First-principles data

Task: estimate the SCAN result for HfWO5 (space group Amm2) (remark: doubtful: the gap is so narrow that the bands may be crossed or inverted).
Answer: calculated minimum direct band gap 0.258 eV

Task: estimate the HSE06+D3(BJ)-ATM result for In₂WO₆ (space group P4₂/mnm, No. 136) (biaxially strained by +2% in the (001) plane, cell otherwise fixed).
Answer: calculated minimum direct band gap 2.858 eV

Task: estimate the DFT-r2SCAN result for Ta₃WMo₄N₄ (space group P4mm, No. 99) (+1.5% (001) biaxial strain).
Answer: D(E) averaged from about 0.4 eV below to about 0.4 eV above EF 0.310 states/eV per atom

Task: estimate the DFT-PBE result for GaBBi2 (space group P3m1) (+1.6% biaxial strain in the (0001) plane).
Answer: D(E) averaged from about 0.2 eV below to about 0.2 eV above EF 0.220 states/eV per atom and mean biaxial stress (tension positive) 1.456 GPa

Q: What does AM05 give for Zn₂TeS (space group P4̄m2, No. 115)?
A: The volume is 23.4 Å³/atom.

Task: estimate the DFT-PBE result for TiWGe (space group P6̄2m, No. 189).
Answer: D(E) averaged from about 0.2 eV below to about 0.2 eV above EF 0.876 states/eV per atom

Q: What does DFT-PBE give for MnVO₂S₂ (space group Pm, No. 6) (external pressure of 12 GPa)?
A: The calculated band gap Eg is 0.00 eV.

Task: estimate the DFT (LDA) result for Sn₆SeTe₅ (space group P2/m, No. 10) (remark: doubtful: it includes the strain energy of another functional's geometry).
Answer: formation energy -0.27 eV/atom